DFT results

| compound | functional | length of the new scandium–chlorine bond in the first reaction product [angstrom] | Sc–Cl Mayer bond order in the first product (new bond) | Hirshfeld partial charge on the Sc atom of the first product [e] | length of the newly formed B–Br bond in the second product [angstrom] | BO_Mayer(B–Br) of the new bond in product 2 | Hirshfeld atomic charge of B in the second reaction product [e] |
|---|---|---|---|---|---|---|---|
| ligand redistribution ScBr₃(g) + BCl₃(g) → ScBr₂Cl(g) + BBrCl₂(g) | ωB97X-D3(BJ) | 2.26 | 1.11 | 0.63 | 1.90 | 1.34 | 0.14 |